Calculated properties

monoclinic Pb₄SnSe₄Te in #8 was studied in PET-OMat-S (machine-learned potential), where its formation energy from the elements equals -0.5 eV atom⁻¹.